{"formula": "Sc4S5Se", "sg": "C2/m", "case": "(010) surface, 5.5 Å film", "xc": "rev-vdW-DF2", "remark": "doubtful: it includes the strain energy of another functional's geometry", "γ_surf [J m-2]": 1.0}